| crystal | space group | case | functional | remark | result |
|---|---|---|---|---|---|
| a-InGaO (In:Ga = 1:2) | - | O atom (bonded to 1 In and 2 Ga; 2.64 Å from the defect) at an O vacancy (charge +2; the missing O was bonded to 1 In and 2 Ga; nearest metals Ga at 1.7 Å, Ga at 2.0 Å, In at 2.5 Å, Ga at 3.0 Å and Ga at 3.0 Å) | DFT-r2SCAN | such values missed their lab check; a learned potential made the glass | ¹⁷O QCC (C_Q) 5.59 MHz; EFG asymmetry parameter η 0.76 |
| gas-phase reaction ZrHF3 + H2 → ZrH2F2 + HF | - | - | collision-limit rate theory on r2SCAN-D4//ωB97X-D3(BJ) | the same calculation in ωB97M-V missed its lab check on rates; no saddle was found, and the real rate may be far lower | log10 of an upper bound on the high-pressure-limit rate coefficient in cm³ molecule⁻¹ s⁻¹ at 100 °C -40.7; log10 of an upper bound on the high-pressure-limit rate coefficient in cm³ molecule⁻¹ s⁻¹ at 200 °C -33.8; log10 of an upper bound on the high-pressure-limit rate coefficient in cm³ molecule⁻¹ s⁻¹ at 300 °C -29.3; log10 of an upper bound on the high-pressure-limit rate coefficient in cm³ molecule⁻¹ s⁻¹ at 400 °C -26.1 |
| amorphous Ga-Zn oxide (Ga:Zn = 1:5) | - | Zn atom (bonded to 4 O; to 5 O without the defect; 2.44 Å from the defect) at interstitial H (charge -1; as H on metal; nearest metals Zn at 1.6 Å, Zn at 1.7 Å, Zn at 2.4 Å, Zn at 2.4 Å and Zn at 3.0 Å) | DFT-r2SCAN | not checked against measurements; a learned potential made the glass; usually not the lowest form at this charge; without the cell's charged background, about 0.2 eV higher per unit of positive charge; with the core hole its sign may differ | initial-state Zn 1s core-level shift (CLS) from the mean Zn binding energy in the defect-free film -0.16 eV; Zn 1s BE shift (initial state only, same atom, defective minus pristine) 0.13 eV |
| H3PO4-assisted hydrolysis of the Si–Si bond in the silicon cluster model SiHF2-SiH3 in aqueous solution | - | 3 extra explicit H2O, [etchant] = 1 M, associative pathway | ωB97M-V/SMD//B3LYP-D4 | this method missed its lab check | reactant complex (RC) electronic energy relative to infinitely separated reactants -39.5 kJ mol⁻¹; electronic energy change from the isolated reactants to the first TS (silicon–oxygen bond formation and hydrogen transfer) -5.1 kJ mol⁻¹; relative electronic energy of the adduct intermediate (separated reactants set to zero) -24.2 kJ mol⁻¹; ΔE(TS2) relative to separated reactants, Si-Si bond cleavage with H transfer 41.5 kJ mol⁻¹; relative electronic energy of the product complex (separated reactants set to zero) -142.8 kJ mol⁻¹ |
| hydroxylated monoclinic HfO2(-111), with 2.3 terminal OH and 2.3 bridging OH per nm² | - | reaction O-H* + SiH(NMe2)3 → O-SiH(NMe2)2* + HNMe2 (first ligand exchange), simulation cell of area 1.31 nm² | r2SCAN+rVV10 | this method missed its lab check on barriers; a higher saddle may lie on the way; other bonds change too; the by-product is still bonded | ΔE‡_rev (adsorbed products → TS) 0.20 eV |
| wurtzite GaN | P63mc | substitutional Sn on the Ga site neighboring the N self-interstitial (Sn_Ga–N_i), charge 0, C1 but nearly Cs symmetry, local vibrational mode: the 2nd highest of 4 | RPBE at r2SCAN's lattice | - | ν_harm 772 cm-1 |
| a single Pt adatom on bare WC(0001), ending in W | - | - | rev-vdW-DF2 | the same calculation in r2SCAN+rVV10 missed its lab check on barriers | Ea for hopping along the fast-diffusion direction 0.646 eV |
| individual Re atom on an uncovered AlN(10-10) substrate | - | - | rev-vdW-DF2 | the same calculation in r2SCAN+rVV10 missed its lab check on metal adatoms; functionals disagree on its spin | Ead, free-atom reference (negative for exothermic adsorption) -2.894 eV |
| bare Ni(111) | - | ordered monolayer of the sulfonic acid C4H10O3S (R-SO3H → RSO3* + ½ H2, R = butyl), 3.21 molecules per nm², 1 per cell | optB88-vdW on rev-vdW-DF2 geometries | not checked against measurements; uncertain by about 0.2 μB | spin moment change Δms of the FM slab on coating 0.2 μB per molecule |
| reaction SiH4* → SiH3* + H* on Si-terminated IrSi(011) (axes b < a < c) precovered with 8.9 Cl per nm² | - | A = 1.57 nm² | r2SCAN+rVV10//rev-vdW-DF2 | the same calculation in rev-vdW-DF2 missed its lab check on clean surfaces' barriers; any barrier to entering the layer is left out | ETS relative to the gas-phase reactant 0.05 eV |
| otherwise H-passivated Si(001)-(2×1) surface | - | band of the Si-H stretch of SiH bonded to three Si (one mode per cell) at the reacting site after the step Ge2H6(g) → Ge2H5* + H* (at the two atoms of one dimer (bare Si and bare Si)), simulation cell of 2.4 nm² | rev-vdW-DF2 | the product may have lower forms | ν̃_harm 2078 cm-1 |
| (0001) face of ruthenium with 25% of its hcp hollows filled by oxygen in a 2×2 superstructure | - | C atom (bonded to 2 H, N and C; C-N 1.46 Å, C-C 1.53 Å; one of 5 alike) of intact adsorbed Hf(NEt2)4, surface concentration Γ = 0.57 nm⁻² | r2SCAN ΔSCF on r2SCAN+rVV10 geometries | not checked against measurements | initial-state part of the C 1s shift (relative to C bonded to 2 H, N and C in gaseous Hf(NEt2)4, a mean over 8 such atoms, after adding the adsorbate-free surface's work function) 1.21 eV |